Computed values

r2SCAN molecular dynamics run on initially bare Al(111), then modified (added Br: 4.8 per nm²), recoil ejection of Br from the surface, kick along the outward normal to the Br atom, which has 1 Br-Al bond to the surface and is outermost, 0.83 nm² cell at 0 K (remark: not checked against measurements) finished: outward E_kin of Br3Al after escape (estimate for 3.912 eV recoil) = 0.17 eV, outward E_kin of Br2Al after escape (estimate for 4.039 eV recoil) = 0.18 eV, outward E_kin of Br2Al after escape (estimate for 4.305 eV recoil) = 0.39 eV, outward E_kin of Br2Al after escape (estimate for 4.892 eV recoil) = 0.90 eV, outward E_kin of Br2Al after escape (estimate for 5.907 eV recoil) = 1.37 eV